Simulation summary

The reaction O-AlMe(OiPr)* + O3 → O-Al(OiPr)(CH2-OOOH)* (oxidant's insertion; following O-H* + AlMe2(OiPr) → O-AlMe(OiPr)* + CH4; the grafted Al is bonded to one O and one OH of the surface) on silanol-terminated SiO₂(101) in the α-cristobalite structure, α_OH = 4.9 OH/nm² (single silanols only) (1.63 nm² cell) was studied in transition-state theory on rev-vdW-DF2//r2SCAN+rVV10 (remark: not checked against measurements; one determinant describes ozone poorly), where its base-10 logarithm of the per-site rate (s⁻¹, per free site) of barrier crossing from the gas at 1 Torr and 100 °C equals -3.1, its base-10 logarithm of the per-site rate (s⁻¹, per free site) of barrier crossing from the gas at 1 Torr and 200 °C equals -2.1, its base-10 logarithm of the per-site rate (s⁻¹, per free site) of barrier crossing from the gas at 1 Torr and 300 °C equals -1.4, its base-10 logarithm of the per-site rate (s⁻¹, per free site) of barrier crossing from the gas at 1 Torr and 400 °C equals -0.8, its log10 of the rate constant in s⁻¹ from the adsorbed state at 100 °C equals 3.1 and its log10 of the rate constant in s⁻¹ from the adsorbed state at 200 °C equals 5.0.
Within transition-state theory on HSE06-D3(BJ)//r2SCAN+rVV10, the reaction SiHCl3(g) → SiHCl2* + Cl* (dissociative adsorption; the two halves go to the two atoms of one dimer) at whichever two nearby dimer atoms give the lowest path (bare Si and bare Si) on clean strained Si(001)-(2×1), ε_∥ = −1.5% (2.29 nm² cell) (remark: r2SCAN+rVV10 missed its lab check on barriers) is found to have a base-10 logarithm of the per-site rate (s⁻¹, per free site) of barrier crossing from the gas at 1 Torr and 400 °C of 3.7, a base-10 logarithm of the per-site rate (s⁻¹, per free site) of barrier crossing from the gas at 1 Torr and 600 °C of 3.2, a base-10 logarithm of the per-site rate (s⁻¹, per free site) of barrier crossing from the gas at 1 Torr and 800 °C of 2.9, a base-10 logarithm of the per-site rate (s⁻¹, per free site) of barrier crossing from the gas at 1 Torr and 1000 °C of 2.7, a log10 of the rate constant in s⁻¹ from the adsorbed state at 400 °C of 10.9 and a log10 of the rate constant in s⁻¹ from the adsorbed state at 600 °C of 11.1.